With r²SCAN+rVV10 with HSE06 band edges, we obtain for cubic Li$_2$Te(111) covered by cubic NiAl(110) (remark: this method failed a lab check: a barrier's change between two metals on one substrate) an n-type Schottky barrier of 1.96 eV and a p-type Schottky barrier of 0.957 eV.

Calculations on BaTi$_4$O$_9$ (space group Pmmn, orthorhombic) with DD-r²SCANH with spin-orbit coupling yield an excess of the smallest direct bandgap over the fundamental bandgap at the DD-r2SCANH level of 0.25 eV.

With r²SCAN+rVV10, we obtain for a cubic Ba$_3$SnO(111)/cubic BaF$_2$(111) junction (remark: this method failed a lab check: work of separation) an ideal work of separation (W$_{sep}$) of 0.895 J/m².

Calculations on a film of cubic Ba$_2$MgWO$_6$(100) on orthorhombic Pb$_2$OClF(010) with r²SCAN+rVV10 with HSE06 band edges yield a VBO (Ba$_2$MgWO$_6$ − Pb$_2$OClF) of 0.227 eV and a CBO (Ba$_2$MgWO$_6$ − Pb$_2$OClF) of 1.18 eV.

Calculations on a cubic CsAu(100)/monoclinic Ga$_2$O$_3$(100) junction with r²SCAN+rVV10 yield an ideal work of separation (W$_{sep}$) of 0.569 J/m², a minimum interfacial distance of 2.55 Å and a dipole potential step across the interface of -0.253 eV.

With r²SCAN+rVV10, we obtain for a cubic Cu(111)/cubic K$_2$O(111) junction, lattice match 2 a minimum interfacial distance of 3.16 Å and a dipole potential step across the interface of 2.88 eV.

Calculations on a cubic Pd(110)/rhombohedral SrNiF$_6$(11$\bar{2}$0) junction with r²SCAN+rVV10 (remark: this method failed a lab check: work of separation) yield an ideal work of separation (W$_{sep}$) of 1.39 J/m².

With r²SCAN+rVV10, we obtain for a cubic HoMg(110)/rhombohedral IrF$_3$(01$\bar{1}$2) junction a minimum interfacial distance of 1.95 Å and a dipole potential step across the interface of -3.52 eV.

Calculations on the SrSnO$_3$/SrHfO$_3$ interface, strained to SrHfO$_3$ (001) with a dielectric-dependent hybrid+SOC yield a VBO (SrSnO$_3$ − SrHfO$_3$) of -0.0992 eV, a calculated band gap E$_g$ of SrSnO$_3$ of 4.11 eV and a calculated band gap E$_g$ of SrHfO$_3$ of 6.44 eV.

With r²SCAN+rVV10, we obtain for C2/c Pd5B2(100) on Pmc21 AlGaN2(010) [wurtzite (10-10)], fit 2 (remark: this method failed a lab check: work of separation) an ideal work of separation (W$_{sep}$) of 2.38 J/m².

Calculations on a cubic ZnSe(110)/tetragonal BaTiO$_3$(110) junction, lattice match 3 with r²SCAN+rVV10 yield an ideal work of separation (W$_{sep}$) of 0.783 J/m² and a minimum interfacial distance of 1.94 Å.

With r²SCAN+rVV10, we obtain for P63/mmc Nb2AlC(10-10) on Pmc21 AlInN2(010) [wurtzite (10-10)] a minimum interfacial distance of 1.87 Å and a dipole potential step across the interface of -0.0288 eV.

With r²SCAN+rVV10, we obtain for a SiC(100) (F$\bar{4}$3m)/orthorhombic CaB$_2$O$_4$(101) junction an ideal work of separation (W$_{sep}$) of 1.65 J/m², a minimum interfacial distance of 1.63 Å and a dipole potential step across the interface of 2.08 eV.

With r²SCAN+rVV10 with HSE06 band edges, we obtain for Fm-3m LiCl(100) on I-42d CuGaS2(101), fit 2 a VBO (LiCl − CuGaS$_2$) of -2.79 eV and a CBO (LiCl − CuGaS$_2$) of 2.92 eV.

Calculations on a film of hexagonal GaN(11$\bar{2}$0) on cubic MgAl$_2$O$_4$(111) with r²SCAN+rVV10 with HSE06 band edges yield a VBO (GaN − MgAl$_2$O$_4$) of 0.856 eV and a CBO (GaN − MgAl$_2$O$_4$) of -3.21 eV.

With r²SCAN+rVV10, we obtain for a hexagonal WC(11$\bar{2}$0)/trigonal CaCd$_2$P$_2$(10$\bar{1}$1) junction, lattice match 4 a minimum interfacial distance of 1.80 Å and a dipole potential step across the interface of 1.09 eV.